ZrHfO4 (Pc), titanium dopant on a hafnium site (TiHf), polar orthorhombic phase, Hf and Zr in alternate (001) planes, charge +2, spin 1, about C1 symmetry, nucleus: O with 2 Zr at 2.02 to 2.26 Å and 1 Hf at 2.12 Å, 2.68 Å from the atom with the most spin; DFT-HSE06 (remark: a lower, rearranged state exists); integrated p spin density inside the atomic PAW sphere: 0.049 electrons
the reaction CH3N(C)CH2C(CH)O* → CH3N(C)CH2CO* + CH* on Ni(111); harmonic transition-state theory on rev-vdW-DF2 (remark: this method missed its lab check on barriers); lg(k_fwd/s⁻¹) at 200 °C: 6.5; lg(k_fwd/s⁻¹) at 300 °C: 7.7; lg(k_fwd/s⁻¹) at 400 °C: 8.6; log10 of the reverse rate constant in s⁻¹ at 300 °C, per site at unit coverages: 6.7
PH* → H* + P* on Al/Rh-terminated RhAl(110); harmonic transition-state theory on rev-vdW-DF2 (remark: this method missed its lab check on barriers); lg(k_fwd/s⁻¹) at 200 °C: 11.2; lg(k_fwd/s⁻¹) at 300 °C: 11.6; lg(k_fwd/s⁻¹) at 400 °C: 11.9; log10 of the reverse rate constant in s⁻¹ at 300 °C, per site at unit coverages: 9.5
a-TiO2 (4.1 OH/nm²), reaction OH* + aniline → NHPh* + H2O, 1.46 nm² cell, gas at 10 Pa; transition-state theory on r2SCAN+rVV10 (remark: this method missed its lab check on sticking probabilities; one patch of a glass that a learned potential made); Arrhenius activation energy of the reaction from the adsorbed state at 250 °C: 0.97 eV; log10 A (s⁻¹), reaction from the adsorbed state, 250 °C: 12.6; common logarithm of the forward reaction rate coefficient (per second, from the adsorbed state) at 250 °C: 3.2; log10 k_r (reverse reaction, k_r in s⁻¹) at 250 °C: 7.6; lg of the reactive collision probability at the surface at 250 °C: -3.5
sapphire (Al2O3), aluminum-site vacancy (VAl), charge -2, spin 1/2, about C1 symmetry, nucleus: O with 4 Al at 1.84 to 1.98 Å, 2.62 Å from the atom with the most spin; r2SCAN on HSE06 geometries (remark: in a test radical the isotropic part was over 25% off the all-electron value); Fermi contact hyperfine coupling a_iso of ¹⁷O: -1.63 MHz; axial component of the ¹⁷O hyperfine tensor, (A∥ − A_iso)/2: -4.11 MHz
TiN/o-ZrO2/TiN stack in short circuit ((001)-oriented Pca2_1 film, Ti-terminated (111) electrodes), 8 cation planes thick, rock-salt TiN strained to fit the film, abrupt single-domain model, polarization counted from cubic fluorite; RPBE on r2SCAN+rVV10 geometries (remark: not checked against measurements; a band edge is near the Fermi level in r2SCAN+rVV10, so carriers may spill into the film); electric field across the film thickness (negative when opposing the polarisation): -3.0 MV/cm
a-InGaZnO (In:Ga:Zn = 5:1:6), In atom (with a share of the trapped electrons; neighbours O at 2.13, 2.17 and 2.25 Å; nearest metal Zn at 2.64 Å; 1.4 Å from the defect) at an O vacancy (charge 0; the missing O was bonded to 2 In and 2 Zn; nearest metals In at 1.4 Å, Zn at 2.2 Å, Zn at 2.6 Å, Zn at 2.6 Å and In at 2.7 Å); HSE06 ΔSCF on r2SCAN geometries (remark: not checked against measurements; a learned potential made the glass); In 3d chemical shift in binding energy, referenced to the average of all In sites in the defect-free film: -0.24 eV
3C-SiC (F-43m), interstitial C, 3C polytype, charge 0, spin 1, about D2d symmetry, nucleus: Si with 4 C at 1.88 to 1.90 Å, 3.46 Å from the atom with the most spin, mean of 8 alike; r2SCAN on HSE06 geometries (remark: the isotropic part lacks core polarization); ²⁹Si isotropic hf coupling (A_xx + A_yy + A_zz)/3: -1.74 MHz; axial spin-dipolar term b of the ²⁹Si A-tensor (A∥ = a_iso + 2b): -0.33 MHz
a-InGaZnO (In:Ga:Zn = 2:1:3), 90 O atoms, defect-free, quenched sample 2; r2SCAN with semicore states (remark: such values missed their lab check; a learned potential made the glass); ¹⁷O C_Q magnitude averaged over all sites: 3.17 MHz; magnitude of the ¹⁷O quadrupole coupling constant C_Q averaged over the 27 atoms with 3 metal nearest neighbors: 4.28 MHz; magnitude of the ¹⁷O quadrupole coupling constant C_Q averaged over the 63 atoms with 4 metal nearest neighbors: 2.70 MHz
bare, unpassivated (10-10) GaN, Mo atom (in ClMoO2; bonded to 2 O and Cl, and to 2 N and Ga of the surface) of the adsorbed product of the step MoO2Cl2 → MoO2Cl* + Cl*, coverage 1.01 per nm²; HSE06 ΔSCF on r2SCAN+rVV10 geometries (remark: its lab check passed, but had no case like this; its calibration, in a metal, may not carry over; the product may have lower forms; less sure, as electrons probably drifted into a level that the hole pulls down; functionals disagree widely; less sure for a transition metal in a compound); Mo 3d5/2 binding energy (referenced to the vacuum level of the adsorbate-free surface, calibrated to one measured line): 237.43 eV
bixbyite In2O3, titanium dopant on an indium site (TiIn), C2-symmetric In site, charge +1, no free-carrier scattering, 1e20 defects/cm³, 300 K, relaxation-time approximation; HSE06 (partly with r2SCAN force constants) + T-matrix and Boltzmann transport (remark: the same calculation in r2SCAN missed its lab check on dopants that give free carriers; the defect's scattering is probably a little low); phonon frequency at 50% cumulative lattice thermal conductivity: 1.5 THz; mean free path below which phonons carry 50% of the heat: 120 nm
a regular Ga-O bond near the interface of amorphous Al2O3 on amorphous InGa3Zn2O8, 0.9 Å into the amorphous InGa3Zn2O8 from interface 2, total charge 0, reaction: Ga-O + H2O → Ga-OH + H-O; DFT-HSE06 (remark: one path at one site in one model; not checked against measurements); E_TS − E_FS: 0.83 eV
wurtzite AlN with Ca on 8.33% of the cation sites and Si on 8.33% of the cation sites, (0001) film at +3% biaxial strain, one quasi-random Al40Ca4Si4N48 cell, single domain; r2SCAN+rVV10 (remark: this method missed its lab check); d33,f along the film normal: 8.08 pm/V
Ga dangling bond with two As and one O back-bond near the Al2O3/Ga-terminated GaAs(001) interface, 0.8 Å into the GaAs from interface 1, the upper cation-terminated (001) face of GaAs against Al2O3, total charge 0, reaction: Ga• + H2O → Ga-OH + H; DFT-HSE06 (remark: one path at one site in one model; the released atom ends up bonded, not free; an end point may not be fully relaxed; the products have a lower arrangement; not checked against measurements); formation energy of the final state from the neutral dangling bond and gas-phase H2O: 0.21 eV
SiH3F_ads → SiH3_ads + F_ads on silicon-terminated NiSi2(111); r2SCAN+rVV10//rev-vdW-DF2 (remark: not checked against measurements); energy change of the surface reaction, each species adsorbed on its own: -1.02 eV
bilayer WSe2 (0° twist, sliding from AbA BcB to AbA CaC), under a vertical pressure of 2 GPa, sites lettered from the bottom, anions in capitals; HSE06-D3(BJ) on r2SCAN+rVV10 geometries (remark: not checked against measurements); electrostatic potential step change (top − bottom, in vacuum): 141.3 mV; switchable vertical polarization in 2D (half the absolute difference in areal dipole density between the two states): 0.626 pC/m